Computed values

A 2D form of Ge4TeSe3 was studied in PW91 (remark: doubtful: it includes the strain energy of another functional's geometry), where its energy of mixing from GeSe and GeTe as such sheets equals 9.723 meV/atom. A 2D form of Ge2TeSe was studied in PBE, where its energy of mixing from GeSe and GeTe as such sheets equals 8.688 meV/atom.